DFT results

tetragonal AlBeInSe$_4$ (I$\bar{4}$) was studied in r2SCAN meta-GGA, where its nearest-neighbour Be–Se distance equals 2.26 angstrom, its nearest-neighbour Al–Se distance equals 2.40 angstrom and its nearest-neighbour In–Se distance equals 2.60 angstrom. Within r2SCAN+rVV10, tetragonal AlCuIn$_4$Se$_8$ (P$\bar{4}$2m) is found to have a convex hull distance ΔE$_{hull}$ of 8 meV atom⁻¹, a cohesive energy E$_c$ of 3.55 eV atom⁻¹ and a mass density of 5.22 g/cm3. orthorhombic CaFe$_6$Ga$_6$ (Immm) was studied in r2SCAN meta-GGA, where its average QTAIM atomic volume of Ca equals 12.1 Å³, its average QTAIM atomic volume of Fe equals 13.1 Å³ and its average QTAIM atomic volume of Ga equals 16.2 Å³. tetragonal CdRbSb (P4/nmm) was studied in HSE06 hybrid DFT, where its theoretical smallest direct gap equals 0.19 eV and its theoretical SOC-corrected band gap equals 0.00 eV. Within r2SCAN+U, triclinic O$_{24}$P$_6$V$_3$W (P1) is found to have a m$_e$* of 24.00 m_0. Within r2SCAN+U, tetragonal FeHfO$_6$Sr$_2$ (P4/mmm) is found to have a Sr-site V$_{zz}$ of -0.03 ×10²¹ V/m², a Fe-site V$_{zz}$ of -7.36 ×10²¹ V/m², an EFG asymmetry parameter η at the Fe site of 0.00, a Hf-site V$_{zz}$ of 28.6 ×10²¹ V/m², an EFG asymmetry parameter η at the Hf site of 0.00 and a magnitude of the Hf quadrupole coupling constant of 2329 MHz. Within r2SCAN meta-GGA, Zr5CoRu4 (P4/mmm) is found to have a shear elastic modulus of 82.6 GPa, a modulus of elasticity in tension of 215 GPa, a Poisson's ratio σ of 0.30, a mass density of 8.88 g/cm3, a modulus of hydrostatic compression of 178 GPa and a universal anisotropy index A^U of 0.29. Within r2SCAN meta-GGA, orthorhombic IrRuV$_6$ (Amm2) is found to have a theoretical bandgap energy of 0.00 eV. Within r2SCAN+rVV10, monoclinic SrTe$_6$Y$_5$ (C2/m) is found to have an imaginary part of the interband dielectric function at 0.5 eV of 54, an imaginary part of the interband dielectric function at 0.75 eV of 11, an imaginary part of the interband dielectric function at 1 eV of 4.1, an imaginary part of the interband dielectric function at 1.25 eV of 2.6, an imaginary part of the interband dielectric function at 1.5 eV of 2.2 and an imaginary part of the interband dielectric function at 2 eV of 2.2. monoclinic Ir$_2$Sb$_2$TiZr (Pm) was studied in r2SCAN meta-GGA, where its first-order pressure coefficient of the electronic gap equals 5.3 meV/GPa, its theoretical slope of E$_g$ versus the natural logarithm of volume equals -0.88 eV, its theoretical hydrostatic deformation potential of the lowest direct gap (dE/d ln V) equals -0.87 eV and its modulus of hydrostatic compression equals 166 GPa. Within r2SCAN meta-GGA, Sc3Al3C (Fd-3m) is found to have an unscreened Drude ħω_p of 2.45 eV, a lowest-energy plasmon of 14.89 eV, a solar absorptivity of the opaque material of 45 %, a visible light transmittance of a 10 nm film of 19 % and a mean imaginary dielectric constant ε₂ due to interband transitions at wavelengths of 800 to 2500 nm of 32. tetragonal Nb$_5$Pd$_2$ (I4/mmm) was studied in r2SCAN meta-GGA, where its plasma energy ħω_p equals 5.12 eV, its Fermi-surface rms average of v$_F$ equals 4.44 ×10⁵ m/s, its figure of merit ρ$_{0λ}$ equals 8.96 ×10⁻¹⁶ Ω m², its minimum plasma frequency equals 3.71 eV, its Drude plasma energy (maximum over directions) equals 5.70 eV and its ρλ along the most favorable axis equals 7.07 ×10⁻¹⁶ Ω m². tetragonal Al$_2$GeSc (P4/mmm) was studied in r2SCAN meta-GGA, where its imaginary part of the interband dielectric function at 0.5 eV equals 81, its imaginary part of the interband dielectric function at 0.75 eV equals 88, its imaginary part of the interband dielectric function at 1 eV equals 52, its imaginary part of the interband dielectric function at 1.25 eV equals 31, its imaginary part of the interband dielectric function at 1.5 eV equals 29 and its imaginary part of the interband dielectric function at 2 eV equals 24. monoclinic CoLa$_3$NiO$_8$Sr (Pm) was studied in r2SCAN+U, where its mass density equals 6.69 g/cm3. TaNb2Sn (P4/mmm) was studied in r2SCAN meta-GGA, where its imaginary part of the interband dielectric function at 0.5 eV equals 44, its imaginary part of the interband dielectric function at 0.75 eV equals 40, its imaginary part of the interband dielectric function at 1 eV equals 41, its imaginary part of the interband dielectric function at 1.25 eV equals 42, its imaginary part of the interband dielectric function at 1.5 eV equals 33 and its imaginary part of the interband dielectric function at 2 eV equals 25. Within r2SCAN meta-GGA, CsAtF2 (R-3m) is found to have a VB1–VB2 splitting of 0.00 eV. monoclinic HfSe$_4$Zr$_2$ (C2/m) was studied in r2SCAN meta-GGA, where its spectral reflectance R(λ) at 450 nm equals 28 %, its spectral reflectance R(λ) at 550 nm equals 24 %, its spectral reflectance R(λ) at 633 nm equals 35 % and its spectral reflectance R(λ) at 650 nm equals 40 %. orthorhombic Co$_3$InY$_3$ (Cmcm) was studied in r2SCAN meta-GGA, where its average QTAIM atomic volume of Y equals 16.9 Å³, its average QTAIM atomic volume of Co equals 21.8 Å³ and its average QTAIM atomic volume of In equals 25.9 Å³. Within r2SCAN meta-GGA, orthorhombic AlO$_8$Sr$_4$Ta (Cmmm) is found to have a second-order elastic constant C$_{11}$ of 254 GPa, a second-order elastic constant C$_{12}$ of 90.2 GPa, a second-order elastic constant C$_{13}$ of 65.7 GPa, a second-order elastic constant C$_{22}$ of 247 GPa, a second-order elastic constant C$_{23}$ of 88.4 GPa and a second-order elastic constant C$_{33}$ of 254 GPa. Within r2SCAN meta-GGA, hexagonal Cr$_4$GaN$_2$Zn (P$\bar{6}$m2) is found to have an average QTAIM atomic volume of Cr of 10.2 Å³, an average QTAIM atomic volume of Zn of 16.2 Å³, an average QTAIM atomic volume of Ga of 16.8 Å³ and an average QTAIM atomic volume of N of 9.6 Å³. C8H5ClO3 (P21/c) was studied in r2SCAN+rVV10, where its C 2p orbital occupancy per atom equals 2.6, its occupied C 2p band center relative to the valence band maximum equals -5.45 eV, its H 1s orbital occupancy per atom equals 0.7, its occupied H 1s band center relative to the valence band maximum equals -6.44 eV, its O 2p orbital occupancy per atom equals 4.6 and its occupied O 2p band center relative to the valence band maximum equals -4.13 eV. rhombohedral CdPu$_3$Rb$_4$S$_8$ (R$\bar{3}$m) was studied in r2SCAN+rVV10, where its magnetization M equals 0.88 Bohr magnetons per atom. Within GW (G0W0 from r2SCAN), MgMnF6 (R-3) is found to have a theoretical smallest direct gap of 6.46 eV, a theoretical SOC-corrected band gap of 6.46 eV, a magnitude of the valence-band-edge exchange splitting of 1.17 eV, an absolute energy difference between the majority- and minority-spin CBMs of 0.25 eV, a QP renormalization factor Z$_{VBM}$ of 0.74 and a Z$_{CBM}$ of 0.75. Rh4Zn2InGa (P4/mmm) was studied in r2SCAN meta-GGA, where its In 5p orbital occupancy per atom equals 2.3, its E$_F$-referenced center of mass of the occupied In 5p partial DOS equals -3.82 eV, its Ga 4s orbital occupancy per atom equals 1.2, its E$_F$-referenced center of mass of the occupied Ga 4s partial DOS equals -7.23 eV, its Ga 4p orbital occupancy per atom equals 2.3 and its E$_F$-referenced center of mass of the occupied Ga 4p partial DOS equals -3.86 eV.